With PBE, we obtain for C2HfSi in R3m (+0.75% biaxial strain in the (0001) plane) an ε_⊥ (normal to the (0001) plane) of -0.393 %.
With PBEsol, we obtain for SrCa2F6 in P-3m1 (-3.6% biaxial strain in the (0001) plane) an ε_⊥ (normal to the (0001) plane) of 3.771 %.